DFT results

GGA-PBEsol predicts that orthorhombic Ni2CuAl3 (space group Cmmm, #65) has a formation energy of -0.54 eV/atom.

mBJ predicts that trigonal K6OS2 (space group P-3m1, #164) has a median photon energy of the optical transitions of 8.363 eV.

r²SCAN gives La4MgAgPb2 (space group P4/mmm) (3 + 3 superlattice) a density of 7.412 g/cm³, a mean nearest-neighbour (NN) spacing of 3.416 Å, a lattice constant a of 5.578 Å, a unit-cell edge length c of 23.81 Å, an average distance from Ag to its 8 nearest neighbors of 3.399 Å and an average distance from Mg to its 8 nearest neighbors of 3.446 Å.

r²SCAN gives orthorhombic HfZrTiAlN (space group Pmma, #51) (2/2 superlattice) a density of 7.439 g/cm³, a mean nearest-neighbour (NN) spacing of 2.319 Å, a lattice constant a of 8.811 Å, a lattice constant b of 3.248 Å, a unit-cell edge length c of 11.19 Å and an average distance from Zr to its 2 nearest neighbors of 2.234 Å.

MACE-MPA-0 (machine-learned potential) predicts that monoclinic Pb2CdSnS4 (space group P2/m, #10) has a compression modulus of 53 GPa.

GGA-PBEsol predicts that tetragonal Ta2RhAuCo2Cd2 (space group P-4m2, #115) (2/2 superlattice) has an atomic volume of 15.2 A^3/atom.

HSE predicts that Co6NiPt (space group P4/mmm) (2 + 2 superlattice) has a DOS within ~0.4 eV of EF of 0.422 states/eV per atom, a spin polarization P close to the Fermi level of -53.66 % and a largest single-site spin moment (m_max) of 2.128 μ_B.

LDA predicts that tetragonal LaPt4 (space group I4/mmm, #139) has a DOS within ~0.4 eV of EF of 1.081 states/eV per atom.